Crystal	System	Theory	Remark	Infrared intensity (per cell, field normal to the surface) [km/mol]
α-cristobalite SiO2(101) with 4.9 single silanols per nm²	band of the C-C stretch of CH bonded to two C and Ru (the lower in wavenumber of 2 such; one mode per cell) at the reacting site after the step O-H* + RuCp2 → O-Ru(C5H5)* + CpH, 1.6 nm² cell	rev-vdW-DF2	not checked against measurements; the product may have lower forms	5.0